Calculated properties

[r2SCAN+rVV10] hydroxylated m-HfO₂(1̄11) with terminal and bridging OH coverages of 2.3 and 2.3 nm⁻², Si atom (in C2H7OSi; bonded to O and 2 C, and to O of the surface) of the adsorbed product of the step O-SiMe2(NMe2)* + H2O → O-SiMe2(OH)* + HNMe2 (earlier: SiMe2(NMe2)2 binds at O-H and loses NMe2 as HNMe2), coverage 0.76 per nm² (remark: the product may have lower forms): Si–O bond length = 1.73 angstrom, Si–C bond length = 1.86 angstrom, Si–O(surf) bond length = 1.62 angstrom, z coordinate relative to the highest non-hydrogen atom of the slab without adsorbate = 1.1 angstrom
[B2GP-PLYP-D3(BJ)//ωB97X-D3(BJ)] gas-phase SiH₃(NCO) fragmentation yielding SiH₃ and NCO (remark: not checked against measurements): energy required to break the bond at T = 0 K = 5.06 eV
[r2SCAN] Sb_i in a-SiN:H ([H] = 20 at.%), charge -1, Fermi level at mid-gap, mean over cells' lowest sites (remark: not checked against measurements; the glass is a bond-switching model; the guest binds to a flaw of the glass in some cells): formation energy in the Sb-rich limit (bulk Sb reference) = 1.72 eV, E_sol (ref. free Sb atom) = -0.82 eV
[PBEsol] P42/nmc tetragonal HfO₂ containing 12.5% aluminum and 12.5% tantalum on the metal sites, stress-free, one quasi-random Hf24Al4Ta4O64 cell (remark: the same calculation in r2SCAN+rVV10 missed its lab check; the tetragonal cell is distorted, and is tetragonal only on average): ε_r^S (static, mean) = 25.4, smallest principal value of ε_r^S (static) = 17.3, median principal value of the static relative permittivity tensor, constant strain = 24.3, greatest principal value of the static relative permittivity tensor at zero strain change = 34.5
[r2SCAN+rVV10] Al₀.₆₇Sc₀.₃₃N:Mg,O (layered hexagonal, planarity enforced, Mg = 2.08% of cations, O = 2.08% of anions), stress-free, one quasi-random Al31Sc16MgN47O cell: mean atomic charge of Al from Bader analysis = 2.51 e, mean atomic charge of Sc from Bader analysis = 1.88 e, mean atomic charge of Mg from Bader analysis = 1.71 e, mean atomic charge of N from Bader analysis = -2.30 e, mean atomic charge of O from Bader analysis = -1.67 e
[r2SCAN] diamond (C), diffusion of interstitial Fe, path: the lowest for long-range travel, charge 0 (remark: a rival form or path lies close; this method missed its lab check): pressure derivative of the migration barrier, dE_m/dP = 1.6 Å³, strain derivative of the migration barrier for biaxial strain in the (001) plane (tensile positive) = -82 meV/%, minimum strain derivative of the migration barrier over orientations, uniaxial stress along [110] (tensile strain positive) = -179 meV/%, highest change in migration barrier per unit tensile strain over all orientations, uniaxial stress along [110] = 98 meV/%
[ωB97M-V//ωB97X-D3(BJ)] gas-phase dissociation Si(vinyl)F3⁻ → Si(vinyl)F2 + F⁻ (remark: not checked against measurements; the ion is at best metastable; a dipole-bound anion wouldn't show in this basis): fragmentation energy at 0 K = 3.60 eV
[r2SCAN] amorphous In-Ga-Zn oxide (In:Ga:Zn = 3:1:1), Ga atom (bonded to 4 O; 2.91 Å from the defect) at interstitial H (charge -1; as a hydroxyl; nearest metals Ga at 2.3 Å, In at 2.5 Å, In at 2.5 Å, In at 2.8 Å and Ga at 2.9 Å) (remark: not checked against measurements; a learned potential made the glass; it may ionize in a larger cell; metals trap two of the electrons, and in HSE06 such forms are almost never as stable as charge +1; includes a lasting rearrangement of the glass; without the cell's charged background, about 0.2 eV higher per unit of positive charge; with the core hole its sign may differ): initial-state gallium 1s core-electron binding energy minus its mean value in the film without defects = -0.04 eV, initial-state chemical shift of the Ga 1s XPS binding energy from the same atom's defect-free value = 0.19 eV
[rev-vdW-DF2] adsorbate layer of CH₃C on CoSi₂(111) with Si termination, 1.12 nm² cell (remark: the surface itself rearranges; lies above a mixture of thinner and denser layers in rev-vdW-DF2): eΦ at an adsorbate coverage of 2.7 per nm² = 4.15 eV, q_Bader per adsorbate (average, 2.7 nm⁻²) = -1.05 e, eΦ at an adsorbate coverage of 4.5 per nm² = 3.99 eV, q_Bader per adsorbate (average, 4.5 nm⁻²) = -1.33 e
[a mean-field microkinetic model on RPBE//rev-vdW-DF2 (worse than guessing on published processes)] thermal ALD of NbSi2 on Si-terminated NbSi2(10-12) from NbCp(CO)4, then SiCl4, then H2, doses: 10 Pa for 2 s then 100 Pa for 10 s then 100 Pa for 10 s, with 5 s purges (remark: this model missed its lab check; the model has no sink for the precursor's carbon, so any that stays limits growth; saturation is unsure, as dense layers rebuild the surface; no growth of NbSi2; that may be false, as this functional puts deposition too far uphill): net per-cycle Nb growth at 400 °C = 0.00 atoms/nm², net per-cycle Si growth at 400 °C = 0.00 atoms/nm²
[HSE06 + transition-state theory with a kT/h prefactor] a regular O atom near the interface of amorphous SiO2 on amorphous InGaZnO4, 5.6 Å into the amorphous SiO2 from interface 1, total charge +1, reaction: O-H → H on another O, sought towards the channel's middle (remark: one path at one site in one model; the products have a lower arrangement; not checked against measurements): log10 k_r (s⁻¹, ZPE-corrected, T = 125 °C) = 6.7, log10 k_r (s⁻¹, ZPE-corrected, T = 400 °C) = 9.5
[HISS] H2O/2OH defect from one additional water molecule in amorphous In-Ga-Zn-O (cation composition 1:1:4), at a site beside a void where it rests at charge 0 as two hydroxyls, with O bonded to In at 2.12 Å, In at 2.23 Å, and O bonded to Zn at 1.97 Å, In at 2.20 Å, Zn at 2.43 Å, Fermi level at the conduction band minimum, against water vapour (remark: a learned potential made the glass; not checked against measurements, and a related check on crystals missed; without dispersion; one site in one model; includes a lasting rearrangement of the glass): formation energy of the defect in the 0 charge state = -1.44 eV
[optB88-vdW//rev-vdW-DF2] CH₃OH* dissociation to CH₂OH* + H* over the hexagonal MoSi₂(101̄1) surface with Si termination (remark: not checked against measurements; the surface itself rearranges): ΔE of reaction with adsorbates at infinite separation = -0.21 eV
[RPBE//r2SCAN+rVV10] bare Ru(0001), inhibitor layer of 2,2,6,6-tetramethyl-3,5-heptanedione (enol) (bound by Hthd → C11H19O2* + ½ H2), 1.57 nm² cell (remark: r2SCAN+rVV10 missed its lab check on layers' densities and losses): reaction energy per newly adsorbed molecule as the surface density rises from 0 to 0.6 molecules/nm² = 1.03 eV, reaction energy per newly adsorbed molecule as the surface density rises from 0.6 to 1.3 molecules/nm² = 1.34 eV, reaction energy per newly adsorbed molecule as the surface density rises from 1.3 to 1.9 molecules/nm² = 3.47 eV, reaction energy per newly adsorbed molecule as the surface density rises from 1.9 to 2.5 molecules/nm² = 3.44 eV
[PBEsol] hydroxylated α-Al₂O₃(0001) surface with 15.3 bridging OH groups per nm², band of the antisymmetric C-H stretch of CH3 bonded to Si (6 modes per cell) at the reacting site after the step O-H* + SiMe3(NMe2) → O-SiMe3* + HNMe2, 1.4 nm² cell (remark: the product may have lower forms): average interatomic distance in the bonds that stretch = 1.104 angstrom
[r2SCAN] a-InGaZnO₄ at a low density of 4.75 g/cm³, Zn atom (neighbours O at 1.93, 1.98, 2.04 and 2.09 Å; nearest metal Ga at 2.99 Å; 2.55 Å from the defect) at interstitial H (charge +1; as a hydroxyl; nearest metals Zn at 2.4 Å, In at 2.5 Å, Zn at 2.6 Å, Ga at 3.3 Å and Ga at 3.7 Å) (remark: such values missed their lab check; a learned potential made the glass): nuclear quadrupole coupling constant C_Q of ⁶⁷Zn = -14.7 MHz, electric field gradient asymmetry parameter = 0.32
[r2SCAN+rVV10] amorphous SiO2 with 4.1 OH per nm², Mo(CO)6 adsorbed on a full inhibitor layer of butanoic acid (bound by nPrCOOH + OH* → C4H7O2* + H2O; 3.4 per nm²), less one molecule per cell,, 1.45 nm² cell (remark: one patch of a glass that a learned potential made; the slab has a lower form): nearest-neighbor distance from the molecule's C to inhibitor O = 2.99 angstrom, vertical distance of the precursor's Mo above the undisturbed layer's highest heavy atom = -0.9 angstrom, total Bader charge of the adsorbed molecule = -0.02 e
[PBEsol + Landauer transport] CsCl-type NiAl(110) / one sheet of h-BN / CsCl-type NiAl(110) junction, listed from the bottom up, matched at 9:20:9 surface cells, strained by up to 1.6%, each crystal's close-packed rows turned from the last one's by 14° then 14°, taking the sheet's zigzag rows (remark: the same calculation in r2SCAN missed its lab check on sharp joins of pure metals; an idealized interface; a lower structure may exist): RA product = 30.4 fΩ m², mean electron reflection probability = 96.9 %, conductance per area from the Landauer formula = 0.03186 ×10¹⁵ S/m²
[r2SCAN with semicore states] a-Ga-Zn-O (cation ratio Ga:Zn = 1:5), O atom (bonded to 4 Zn at 1.88 to 2.06 Å), defect-free, quenched sample 1 (remark: such values missed their lab check; a learned potential made the glass; the sign means little, as η is near 1): ¹⁷O C_Q = 2.30 MHz
[HSE06] 3C-CSi (F4̄3m, #216), point defect Va_Si, in its lowest form at each charge (remark: the same atoms are lower as another defect; not checked against measurements): minimum principal component of the elastic dipole tensor, charge state +1, Fermi level at the valence band maximum (positive for expansion) = 2.9 eV, middle principal elastic dipole moment at charge +1, Fermi level at VBM (sign convention: positive expands the crystal) = 4.4 eV, largest principal value of the elastic dipole tensor in charge state +1 with the Fermi level at the VBM (positive for lattice expansion) = 7.7 eV
[HSE06] HfO₄Zr (Pc, #7), point defect Co_Hf, net spin 4 μB at charge -1 and 3 μB at charge -2 (remark: such energies were too low in their lab check): vertical luminescence energy for conduction-band electron capture, initial defect charge -1 = 2.48 eV, optical ionization energy (vertical) for electron detrapping from charge -2 = 4.63 eV
[a mean-field microkinetic model on optB88-vdW//rev-vdW-DF2 (worse than guessing on published processes)] three-step thermal ALD of CoAl on the Al/Co-terminated (110) surface of CoAl with Co(acac)3, Al(CH₃)₃ and H₂ pulsed in that order, doses: 10 Pa for 2 s then 100 Pa for 10 s then 100 Pa for 10 s, with 5 s purges, acac: acetylacetonate (remark: this model missed its lab check; the model has no sink for the precursor's carbon, so any that stays limits growth; the cycles deposit an excess of the co-reactant's metal, with solid Al2O3 favoured; not yet steady): net per-cycle Al growth at 300 °C = 2.6 atoms/nm², net per-cycle Co growth at 300 °C = 0.087 atoms/nm²
[r2SCAN] polar orthorhombic (Pca21) Hf0.5Zr0.5O2 with Mg on 3.12% of the cation sites and compensating vacancies on 1.56% of the O sites, clamped to the polar phase's (001) plane at 0% biaxial strain, in its own lowest orientation, one quasi-random Zr16Hf15MgO63 cell (remark: not checked against measurements): short lattice constant of the pseudocubic cell = 5.049 angstrom, b_pc (a_pc ≤ b_pc ≤ c_pc) = 5.089 angstrom, largest pseudocubic lattice parameter = 5.258 angstrom
[LAK on r2SCAN geometries] amorphous In-Ga-Zn-O (In:Ga:Zn = 2:2:1), O atom (of a hydroxyl; neighbours In at 2.14 Å (which has 6 O), In at 2.15 Å (5 O); H at 0.963 Å; 0.96 Å from the defect) at interstitial H (charge -1; as a hydroxyl; nearest metals In at 2.6 Å, In at 2.6 Å, In at 2.8 Å, Zn at 3.1 Å and In at 3.2 Å) (remark: such values missed their lab check; a learned potential made the glass; metals trap two of the electrons, and in HSE06 such forms are almost never as stable as charge +1; includes a lasting rearrangement of the glass): ¹⁷O C_Q = -7.55 MHz, electric field gradient asymmetry parameter = 0.43